Simulation summary

## monoclinic HfO2 (P21/c), S on O's site next to interstitial H, in its lowest form at each charge
r2SCAN results
remark: not checked against measurements
ΔV_rel (q = -1, EF = EV): 7.1 Å^3
relaxation volume in charge state -1 with the Fermi level at the conduction band minimum: 6.2 Å^3
change in formation energy per unit tensile biaxial strain in the (001) plane for charge state -1 with the Fermi level at the valence band maximum: -300 meV/%
strain derivative of the defect formation energy under uniaxial tension along [100], charge state -1, Fermi level at the VBM: -97 meV/%

## beta-Ga2O3 (C2/m), complex formed by Ca on the Ga site and Cl on the O site, energetically preferred configuration in each charge state
DD-r2SCAN results
remark: not checked against measurements
Ω_rel at q = 0: 21.5 Å^3
formation energy sensitivity to equibiaxial tensile strain in the (001) plane for the defect with charge 0, ∂E_form/∂ε: -327 meV/%
dE_f/dε (uniaxial stress ∥ [100], tensile ε > 0, q = 0): -70 meV/%

## 4H-SiC, complex formed by Ti on the Si site and interstitial O, energetically preferred configuration in each charge state
DD-r2SCAN results
remark: not checked against measurements
ΔV_rel (q = +1, EF = EV): 14.2 Å^3
relaxation volume in charge state +1 with the Fermi level at the conduction band minimum: 14.7 Å^3
change in formation energy per unit tensile biaxial strain in the (001) plane for charge state +1 with the Fermi level at the valence band maximum: -573 meV/%
strain derivative of the defect formation energy for uniaxial stress along [100] (tensile strain positive), charge state +1, EF at the VBM, minimum over defect orientations: -282 meV/%
maximum strain derivative of the defect formation energy over orientations, uniaxial tension along [100], charge state +1, Fermi level at the VBM: -123 meV/%

## w-AlN, complex formed by Ca on the Al site and S on the N site, energetically preferred configuration in each charge state
DD-r2SCAN results
remark: not checked against measurements
ΔV_rel (q = +1, EF = EV): 23.7 Å^3
relaxation volume in charge state +1 with the Fermi level at the conduction band minimum: 30.7 Å^3
change in formation energy per unit tensile biaxial strain in the (001) plane for charge state +1 with the Fermi level at the valence band maximum: -466 meV/%
strain derivative of the defect formation energy for uniaxial stress along [100] (tensile strain positive), charge state +1, EF at the VBM, minimum over defect orientations: -169 meV/%
maximum strain derivative of the defect formation energy over orientations, uniaxial tension along [100], charge state +1, Fermi level at the VBM: -160 meV/%